Calculated properties

wurtzite-structure GaN containing 16.7 at.% zinc and 8.33 at.% niobium relative to total cations, zero external stress, random alloy modelled by one Ga36Zn8Nb4N48 SQS
functional: HSE06 hybrid DFT
remark: not checked against measurements
longitudinal sound velocity v33^D: 7.55 km s⁻¹

the transition state of the gas-phase protolysis Rh(CH2CHCH2)(CO)2 + CH3OH → Rh(CH3O)(CO)2 + CH3CHCH2, singlet path
functional: ωB97X-D3(BJ)
magnitude of the imaginary vibrational frequency: 1192 cm^-1
Hirshfeld partial charge summed over the first reactant's atoms: 0.07 e

amorphous Al2O3 surface with an OH density of 7.2 nm⁻², reaction O-H* + InCp → O-In* + CpH (InCp = (cyclopentadienyl)indium), 1.11 nm² supercell, gas pressure 10 Pa
functional: transition-state theory on optB88-vdW//r2SCAN+rVV10
remark: r2SCAN+rVV10 missed its lab check on sticking probabilities; one patch of a glass that a learned potential made; the slab has a lower form
log10 of the reverse rate constant in s⁻¹ at 250 °C: 6.5
log10 of the probability of reaction per gas-surface collision at 250 °C: -0.8

otherwise H-covered Si(001)-2×1, band of the Ge-Si stretch of SiH2 bonded to Cl and Ge (one mode per cell) at the reacting site after the step SiH2Cl2(g) → SiH2Cl* + Cl* (at neighbouring atoms of two dimers in one row (bare Ge and bare Ge)), 2.4 nm² cell
functional: DFT (PBEsol)
remark: the product may have lower forms
avg. bond length (stretching bonds): 2.384 Å